r2SCAN meta-GGA gives Cs2KNaOAt2 (Immm) a highest Gamma-point phonon wavenumber of the calculated cell of 273.4 cm^-1.

HSE06 hybrid DFT predicts that MgCdHg2Te4 (magnesium cadmium mercury telluride) (P-42m) has a highest Gamma-point phonon wavenumber of the calculated cell of 243.1 cm^-1 and an E_mix (ref. MgCd3Te4 and MgHg3Te4, both P-43m) of 1.328 meV atom⁻¹.

r2SCAN meta-GGA predicts that the Mn-Fe-Al compound MnFeAl3 (Cmcm) (remark: doubtful) has a highest Gamma-point phonon wavenumber of the calculated cell of 368.0 cm^-1.

HISS gives Cd2 S2 Se1 Zn1 (Cmc21) a highest Gamma-point phonon wavenumber of the calculated cell of 313.2 cm^-1.